1. In2V2O7 (C2/m, #12), (010) surface plane, on: cation, u: V 4: r2SCAN+U with 4 eV on V Ead of H2O on a metal(loid) cation -0.64 eV, Ead of NH3 on a metal(loid) cation -0.61 eV, cation-site adsorption energy of H2O relative to that of NH3 -0.03 eV
2. BaPb2(CO3)2F2 (R-3m, #166): r2SCAN+rVV10 shear modulus 28 GPa, Young modulus 72 GPa
3. Hg2CdTe2S (P3m1): r2SCAN+rVV10 shear modulus 13 GPa, Young modulus 37 GPa
4. La3Zn3Ga2 (Cmcm): r2SCAN+rVV10, for its lowest face γs 0.90 J m⁻², work function 2.75 eV
5. Ac2CI2 (R-3m), no spin: r2SCAN+rVV10 crystallographic density Dx 6.90 g/cm3, E_coh per atom 4.68 eV atom⁻¹
6. SrBe8Cd7Si16As32 (I-4, #82), (121) surface plane: DFT (r2SCAN) (remark: may be polar) specific surface energy 0.8 J m⁻²
7. 2H-molybdenum disulfide, interstitial Co (Co_i): the study of a defect in HSE06 (with r2SCAN+rVV10's lattice and size correction) donor ionisation energy EC − ED calculated with HSE06 0.26 eV, HSE06 defect acceptor level above the VBM 1.32 eV, distance of the deepest charge transition level from the closer band edge, calculated with HSE06 0.26 eV
8. α-PbO2-type magnesium hydride: r2SCAN+rVV10 total magnetic moment per atom 0.0 μB per atom
9. AgTa2Te4 (Pm, #6): hybrid DFT (HSE06) average volume per atom 26 A^3/atom
10. AuBiSb (C2, #5): r2SCAN+rVV10 formation energy from the elements 0.0 eV atom⁻¹
11. OsPtSb6 (C2/m, #12), interstitial H (H_i): a hydrogen-like model (on r2SCAN+rVV10's band mass) (remark: a hydrogen-like estimate) energy separation between the deepest defect level and the nearest band edge 0.00 eV, donor CTL below the CB minimum 0.00 eV
12. ThIrP (I41md, #109): DFT (r2SCAN) shear modulus 49 GPa, Young modulus 134 GPa
13. Sc2CoGa8 (P4/mmm, #123), (113) surface plane: RPBE (remark: on (113), next to Ga and Sc) RPBE energy of N2 fragments coadsorbed on neighboring sites 0.19 eV
14. AgAu7 (Fm-3m, #225): r2SCAN+rVV10 elongation of the equilibrium crystal shape 1, flatness of the minimum-surface-energy crystal shape 1, Wulff area fraction of the main facet family 46 %, mean specific surface energy of the Wulff polyhedron 1.304 J m⁻², nanoparticle formation energy (size 5 nm) 0.146 eV atom⁻¹, sphericity (Wulff construction) 0.96
15. NaCuSe (P4/nmm): r2SCANh calculated bandgap 1.2 eV
16. Cu2CdSiSeS3 (Cm): hybrid DFT (HSE06) calculated minimum vertical gap between the valence and conduction bands 2.11 eV, calculated electronic band gap Eg with SOC included 2.09 eV
17. In2GeSe (I-42d), (110) surface, against: InP: r2SCAN+rVV10 ionization potential (semilocal DFT) 5.04 eV, electron affinity Eea calculated with a semilocal XC functional 4.82 eV
18. Pd6Ag3Sb (C2/m, #12): DFT (r2SCAN) crystallographic density Dx 11.20 g/cm3, energy relative to competing phases 4 meV/atom, E_coh per atom 3.78 eV atom⁻¹, N(EF) 0.33 per eV per atom
19. NH4SnI3 (Pnma): r2SCAN+rVV10 formation energy from the elements -0.5 eV atom⁻¹
20. Zr2Ni3Ga5 (Cmc21, #36): DFT (r2SCAN) average volume per atom 15 A^3/atom
21. Sc11Pt4Al9 (Cmmm, #65): DFT (r2SCAN) total magnetic moment per atom 0.0 μB per atom
22. Cu2HgSiTe2Se2 (Fmm2, #42): derived from HSE06, and from the study of doping limits (r2SCAN+rVV10, against HSE06's band edges) width of the Fermi-level window between the doping limits 0.63 eV
23. Hf2TiO6 (P42/mnm, #136): a search for hops corrected in HSE06 (with a learned potential, which alone relaxed some or all structures) lowest barrier to long-range interstitial Cu migration with the HSE06 hybrid functional 0.406 eV
24. ZrNbB3 (Cmcm, #63): DFT (r2SCAN) average volume per atom 11 A^3/atom